First-principles data

According to r2SCAN+rVV10, initially clean Pd(111) after adsorption of 3.8 F atoms per nm² (surface area of 0.79 nm² per cell) (remark: its electronic state is in doubt; r2SCAN+rVV10's magnetism here may be an artefact) has a number of broken back bonds per cell of 0.
According to r2SCAN+rVV10, GaN(10-10), with one OH on each top Ga and one H on each top N, after replacing 6.1 OH per nm² by Cl (0.99 nm² cell) has a number of broken back bonds per cell of 0.
According to r2SCAN+rVV10, initially bare a-InGaZnO4 with 6.0 HCl adsorbed per nm² (surface area of 1.16 nm² per cell) (remark: a rebuilt layer, which a real surface needn't reach; one patch of a glass that a learned potential made) has a number of broken back bonds per cell of 8.
According to r2SCAN+rVV10, restructured a-SiO2 terminated by free OH after adsorption of 0.7 HF molecules per nm² (surface area of 1.45 nm² per cell) (remark: a rebuilt layer, which a real surface needn't reach; one patch of a glass that a learned potential made) has a number of broken back bonds per cell of 6.
According to r2SCAN+rVV10, initially bare diamond(100), with symmetric dimers (2×1), after adsorbing 11.9 HF per nm² (surface area of 1.01 nm² per cell) (remark: r2SCAN+rVV10's magnetism here may be an artefact) has a number of broken back bonds per cell of 0.
At the r2SCAN+rVV10 level, a rearranged form of bare C54-TiSi2(001), after adsorbing 0.6 S per nm² (1.57 nm² cell) (remark: a rebuilt layer, which a real surface needn't reach) shows a number of broken back bonds per cell of 1.
According to r2SCAN+rVV10, β-Si3N4(10-10) terminated by 4.5 NH2 and 4.5 NH per nm², after substitution of 4.5 NH2 per nm² by F (surface area of 1.32 nm² per cell) has a number of broken back bonds per cell of 0.
At the r2SCAN+rVV10 level, hydroxyl-covered MgO(111) with a starting bridging OH coverage of 13.1 nm⁻², after HCl adsorption to 1.1 nm⁻² (surface area of 0.92 nm² per cell) shows a number of broken back bonds per cell of 0.
At the r2SCAN+rVV10 level, initially unpassivated In0.5Ga0.5As(110) with chlorine adsorbed to an areal density of 5.5 atoms/nm² (surface area of 1.46 nm² per cell) (remark: a rebuilt layer, which a real surface needn't reach; the alloy is an ordered stand-in) shows a number of broken back bonds per cell of 8.
According to r2SCAN+rVV10, initially clean Al(100) after adsorption of 0.8 I atoms per nm² (surface area of 1.27 nm² per cell) has a number of broken back bonds per cell of 0.